Simulation summary

Crystal, Case, Method, Remark, Length of the shortest adsorbate-to-surface Cl-Hf bond [Å], Length of the shortest adsorbate-to-surface Zr-O bond [Å], "Closest H···Cl hydrogen-bonding contact, surface O-H as donor [Å]", Maximum change in Zr–Cl bond length upon adsorption [Å]
"ZrCl4 adsorbed on hydroxylated monoclinic HfO2(-111), with 2.3 terminal OH, 2.3 bridging OH and 2.3 H2O per nm²", "coverage 0.76 per nm², intact", r2SCAN+rVV10, a bond of the surface opens, 2.69, 2.13, 2.13, 0.222